First-principles data

(10-10) At1 O1 Tl3 surface [P6_3/mmc], 12.4 Å thin film; r2SCAN+D4; valence band maximum below the vacuum level: 5.18 eV
(010) Ag2 Se1 Si1 Te2 surface [Cmc2_1], 3.7 Å thin film; LDA; valence band maximum below the vacuum level: 5.48 eV
(100) Bi1 Ca2 F1 surface [P4/nmm], 11.6 Å thin film; SCAN+rVV10; valence band maximum below the vacuum level: 3.19 eV
MgCdS2 [Pna21], (100) surface, 7.1 Å film; PBEsol; valence band maximum below the vacuum level: 6.28 eV